Simulation summary

Calculations on the (110) surface of Cs4TlCl5 (space group I4) (22.7 Å film) with r²SCAN+SOC (remark: doubtful: it includes the strain energy of another functional's geometry) yield a surface energy σ of 0.17 J m-2.